Simulation summary

tetragonal La2Y2CSb2 (I4/mmm) | r2SCAN+rVV10 | average imaginary part of the interband relative permittivity (800–2500 nm) 14